First-principles data

rev-vdW-DF2 run on Ru(Me-amd)2(CO)2 adsorbed on Ru(0001) precovered with 1.3 Me-amd per nm², 1.59 nm² cell, Me-amd: N,N'-dimethylacetamidinate (remark: the search may have missed a lower arrangement of the layer) finished: shortest bond from adsorbate Ru to surface Ru = 2.75 angstrom, shortest adsorbate-to-substrate N–Ru bond distance = 2.13 angstrom, shortest adsorbate-to-substrate C–Ru bond distance = 1.99 angstrom, d_max(C-N) within the adsorbate = 1.48 angstrom, C–C bond length in the adsorbate = 1.51 angstrom, d_max(Ru-N) within the adsorbate = 2.21 angstrom